DFT results

Within r2SCAN+U shifted to the HSE06 gap, rhombohedral MnWO3 (space group R-3) is found to have an ordinary index n_o at 589 nm (E ⊥ c) of 1.93 and a refractive index along the c axis at 589 nm of 2.30.
Within HSE06 hybrid DFT, orthorhombic CaLuO(BO3) (space group Pnma) is found to have a theoretical E_g^dir of 6.09 eV, a theoretical E_g^SOC of 6.07 eV and a theoretical direct gap E_g,dir with spin-orbit coupling included of 6.07 eV.
monoclinic SrAl2TeO6 (space group C2/c) was studied in r2SCAN meta-GGA, where its Pugh's ductility index (B/G) equals 1.61, its speed of sound (longitudinal) equals 5.64 km/s, its speed of sound (transverse waves) equals 3.29 km/s, its v_m equals 3.65 km/s, its characteristic Debye temperature Θ equals 451 K and its minimum lattice thermal conductivity κ_min equals 1.2 W/m-K.
orthorhombic La3NiRh2In2Sn (space group Amm2) was studied in r2SCAN meta-GGA, where its CIELAB lightness L* equals 79, its CIELAB red-green coordinate a* equals 0.00, its colour coordinate b* equals 4 and its C* equals 4.
tetragonal SrCeVO4 (space group I4mm) was studied in r2SCAN+U, where its conduction-band effective mass equals 0.85 m_e.
tetragonal ZrMn2Ga4 (space group I4/mmm) was studied in r2SCAN meta-GGA, where its V/N equals 15.5 Å3/atom.
Within r2SCAN+rVV10, rock-salt GdAs is found to have a ⟨q_Bader⟩(Gd) of 1.70 e and a ⟨q_Bader⟩(As) of -1.70 e.
Within r2SCAN+U, triclinic Sr2Co2O5 (space group P1) is found to have a magnetization of 0.099 T.